Within PBEsol, tetragonal ZrIrPt2 in P4/mmm is found to have a net magnetic moment μ of 0.00 μB per atom.
Within r2SCAN, tetragonal Re2Au5Al2Si2 in I4/mmm is found to have a volume of 15.3 Å³ per atom.
Within r²SCAN+rVV10, trigonal Sb8Te in P-3m1 is found to have an E_f of 0.03 eV/atom.
Within r2SCAN, rhombohedral SrLaAlTiO6 in R3 is found to have a volume of 11.4 Å³ per atom.